{"compound": "NbRuO4", "space_group": "Cmmm", "method": "LAK", "electronic DOS in a window of about ±0.4 eV centered on the Fermi energy [states/eV per atom]": 0.536}
{"compound": "Al8Mo3", "space_group": "C2/m", "system": "neutral Mo vacancy defect (Vac_{Mo}) (12-fold site), simulation box of 33 atoms", "method": "r²SCAN", "electronic DOS in a window of about ±0.4 eV centered on the Fermi energy [states/eV per atom]": 0.209}